Calculated properties

Task: estimate the transition-state theory on rev-vdW-DF2//r2SCAN+rVV10 (no better than guessing on published processes) result for the initial uptake of dichlorobis(cyclopentadienyl)hafnium after the inhibitor acetic acid (100 Pa; a layer with a one-molecule gap in each cell wherever it stays) on clean Cu(111) vs. amorphous SiO₂ with 4.1 OH/nm² (precursor pressure of 10 Pa) (remark: this method missed its lab check on sticking probabilities; first steps on ideal surfaces, not a film's selectivity; one patch of a glass that a learned potential made; the reference surface relaxed to a lower form; the slab has a lower form; this approach missed its lab check on selectivity; uptake on Cu(111) may be too low; uptake on SiO2 may be too high).
Answer: base-10 logarithm of the uptake rate on Cu(111) relative to SiO₂ at 150 °C -6.8